First-principles data

Compound  Case  Functional  Remark  Change in work function on coating (the step in the vacuum level, with no band bending) [eV]
adsorbate-free β-phase Ga₂O₃(010)  ordered monolayer of the amine C10H6F17N (R-NH2 → RNH2*, R = 1H,1H,2H,2H-perfluorodecyl), 1-molecule cell, 1.46 molecules/nm²  BEEF-vdW on rev-vdW-DF2 geometries  this kind of calculation missed its lab check; such changes were mostly too negative  -0.65
unpassivated (110) face of rutile-structured SnO₂  ordered monolayer of the carboxylic acid C13H23F3O2 (R-COOH → RCOO* + H*, R = 12,12,12-trifluorododecyl, H* on a surface anion), 2-molecule cell, 4.66 molecules/nm²  BEEF-vdW on rev-vdW-DF2 geometries  this kind of calculation missed its lab check; sensitive to the slab's thickness; such changes were mostly too negative; not every molecule is bonded to the surface; protons moved, so the layer isn't quite the equation's product  -0.27